In₂GaAl₅N₈ [P3m1] was studied in PBE, where its lattice constant a equals 3.242 Å and its lattice constant c equals 21.21 Å.
In₅AlAsSb₅ [P1] was studied in PBE, where its volume equals 34.4 Å³/atom.
Ba4BiSb [I4mm] was studied in SevenNet-0 (machine-learned potential), where its bulk modulus equals 20 GPa.
A neutral vacancy on the O sublattice (V_O) (6-fold site) in barium calcium tungstate (Ba₂CaWO₆) [I4/m] (supercell of 30 atoms) was studied in PBEsol (remark: doubtful), where its net spin moment of the cell equals 0.311 μB and its largest spin moment on one atom equals 0.063 μB.
A neutral vacancy on the Al sublattice (V_Al) in gamma-HAlO₂ [Cmc2₁] (32-atom simulation cell, with respect to the elemental phases) was studied in rev-vdW-DF2, where its defect formation energy equals 12.73 eV.
Within revPBE+D3, the (112̄0) facet of MgZnSe₂ [P3m1] (4.1 Å thick) (remark: doubtful: it includes the strain energy of another functional's geometry) is found to have a surface energy of 0.56 J/m2.
The (010) facet of Ni₂GeSi [Pmc2₁] (11.5 Å thick) was studied in PBE, where its surface energy equals 1.89 J/m2.
The (101̄0) facet of Mg₃Zn₂CdTe₆ [P31m] (6.7 Å thick) was studied in PBEsol, where its electron affinity equals 3.39 eV.
Mg2SnGe5O8 [Pm] was studied in WC, where its hole mass (harmonic mean over directions) equals 0.911 m_e.
Mg₃Zn₅Te₈ [Cm] was studied in PET-MAD-S 1.6 (machine-learned potential), where its shear modulus (Hill average) equals 17.40 GPa, its Young's modulus (Hill average) equals 45.84 GPa, its highest zone-centre vibration of the computed cell equals 270.9 cm⁻¹ and its energy of mixing from MgTe and ZnTe in the P63mc structure equals 12.57 meV/atom.
Within rVV10, a 2D sheet of ZnCd₃Se₄ [I4̄2m] (3-layer slab) is found to have an ionization energy of 5.87 eV.
Within MEAM (force field), PdNi₅ [C2/m] (remark: without LO-TO splitting) is found to have a top optical phonon of 288 cm-1.
Within vdW-DF, a 2D sheet of WSTe [R3m] (2-layer slab) (remark: doubtful) is found to have an electron affinity of 3.05 eV.
PbSiCS [R3m] was studied in r2SCAN (remark: doubtful), where its hole mass (harmonic mean over directions) equals 0.786 m_e.
A neutral vacancy on the Te sublattice (V_Te) in zinc telluride (ZnTe) [Imm2] ((110) biaxial strain ε = -3%, 32-atom cell, Te-rich limit) was studied in PBE, where its defect formation energy equals 2.70 eV.
InCu₃O₂ [R3̄m] was studied in PW91 (remark: doubtful: it includes the strain energy of another functional's geometry), where its energy of formation equals -0.49 eV/atom.